| Compound | System | Theory | Remark | Result |
|---|---|---|---|---|
| CaMgSi2O6 glass | reaction Si-O + NH3 → Si-NH2 + H-O of one molecule with one Si-O bond, single typical site, bond length 1.68 Å, target Si coordination: 4 O, leaving O coordination: 2 Si and 1 Mg, angles to the bond at O: 96°, 126° | r2SCAN+rVV10 | a learned potential made the glass; other bonds change too; includes a lasting rearrangement of the glass | zero-point correction to the energy of the molecule beside the bond before it reacts (relative to the free gas and the empty glass) 0.15 eV; zero-point correction to the reaction energy (from the free gas and the empty glass) 0.13 eV |
| Si52N56H16 supercell representing Si-rich amorphous SiN:H with 13 at% H | reaction Si-Si + HCl → Si-Cl + H-Si of one molecule with one Si-Si bond, reacting bond 2.43 Å long, chosen for a low transition-state energy, attacked atom Si bonded to 3 N and 1 Si, leaving atom Si bonded to 1 H, 2 N and 1 Si, angles 106°, 110° and 117° to the bond | r2SCAN+rVV10 | the glass is a bond-switching model | zero-point correction to the energy of the molecule beside the bond before it reacts (relative to the free gas and the empty glass) 0.06 eV |
| SiCO glass without hydrogen (carbon content 9 at.%, represented by Si42C10O64) | reaction Si-C + HCl → Si-Cl + H-C of one molecule with one Si-C bond, at one bond of length 1.88 Å chosen for a low saddle-point energy, nearest neighbours 2 O and 2 C for the attacked Si and 4 Si for the leaving C (at 87°, 109° and 139° relative to the bond) | r2SCAN+rVV10 | the glass is a bond-switching model | zero-point correction to the energy of the molecule beside the bond before it reacts (relative to the free gas and the empty glass) 0.05 eV; zero-point correction to the reaction energy (from the free gas and the empty glass) 0.17 eV |
| amorphous GeO2 | reaction Ge-O + CH3OH → Ge-OCH3 + H-O of one molecule with one Ge-O bond, at one 1.74 Å bond picked as typical, with the attacked Ge bonded to 4 O, and the leaving O to 2 Ge at an angle of 126° to the bond | r2SCAN+rVV10 | a learned potential made the glass; other bonds change too | zero-point correction to the energy of the molecule beside the bond before it reacts (relative to the free gas and the empty glass) 0.10 eV |